Computed values

Within r²SCAN + T-matrix and Boltzmann transport, nitrogen-site carbon (C(N)) in beta-silicon nitride (-1 charged defects on the threefold-axis N site (2c), 1×10^20 per cm³, phonon scattering by free carriers not included, mean over crystal directions) (remark: this method missed its lab check on dopants that give free carriers; the defect's scattering is probably a little low; the change in the bonds probably reaches beyond the atoms calculated; this method makes the pure crystal's conductivity far too high) is found to have an added thermal resistivity at 300 K of 0.66 m K/kW.